DFT results

ordered Ta0.25Nb0.75C in #25, (100) in-plane biaxial strain of +1.2% by optB88-vdW → density of states within about 0.4 eV of the Fermi level 0.233 states/eV per atom
Sb2Te in #64, P = 6 GPa by DFT (PBEsol) → density of states within about 0.4 eV of the Fermi level 0.421 states/eV per atom
HfZr2N3 in P-6m2, +0.5% biaxial strain in the (0001) plane by AM05 → density of states within about 0.4 eV of the Fermi level 0.242 states/eV per atom
NbW2MoSe8 in #44, (010) in-plane biaxial strain of +1.5% by DFT (r2SCAN) (remark: doubtful) → density of states within about 0.4 eV of the Fermi level 0.259 states/eV per atom
Hf2NbTiO8 in #111, (001) in-plane biaxial strain of -0.75% by DFT-LDA (remark: doubtful) → density of states within about 0.4 eV of the Fermi level 0.372 states/eV per atom
Ni4B3 in #62, under biaxial strain of -3% in the (001) plane, other dimensions fixed by DFT (r2SCAN) → density of states within about 0.4 eV of the Fermi level 0.306 states/eV per atom, energy relative to the unstrained cell 31.61 meV/atom, mean in-plane stress, positive in tension -22.09 GPa
ordered IrGe0.125Si0.875 in #8, lattice parameters set to Ni8GeSi7 values by DFT (PBEsol) → density of states within about 0.4 eV of the Fermi level 0.325 states/eV per atom
In3B5N8 in #156 by PBE+D3(BJ) → density of states within about 0.4 eV of the Fermi level 0.253 states/eV per atom
NiPtCd2Al8 in #10, (001) in-plane biaxial strain of +0.75% by DFT (PBE) → density of states within about 0.4 eV of the Fermi level 0.309 states/eV per atom
Pb3P2As4Cl4 in #156 by DFT-LDA → density of states within about 0.4 eV of the Fermi level 0.209 states/eV per atom
Fe8Co7Ni in P4/mmm by r2SCAN+rVV10 → density of states within about 0.4 eV of the Fermi level 0.490 states/eV per atom, spin polarisation near the Fermi level -52.31 %, largest spin moment on one atom 3.057 μB
pyrite-type ruthenium dioxide, P = 3 GPa by DFT (PBE) → density of states within about 0.4 eV of the Fermi level 0.523 states/eV per atom, enthalpy relative to the rutile structure 55.25 meV/atom
Ru3NiSi8 in #65 by revPBE (remark: doubtful: it relaxed to a cell whose proportions differ from the given one's by over 8%) → density of states within about 0.4 eV of the Fermi level 0.433 states/eV per atom
TiTaSi2 in #6, P = 7.5 GPa by DFT (PBE) → density of states within about 0.4 eV of the Fermi level 0.525 states/eV per atom
VCrSe2 in C2/m by SCAN → density of states within about 0.4 eV of the Fermi level 0.289 states/eV per atom, largest spin moment on one atom 3.661 μB
HgSe2 in #205 by DFT (r2SCAN) → density of states within about 0.4 eV of the Fermi level 0.151 states/eV per atom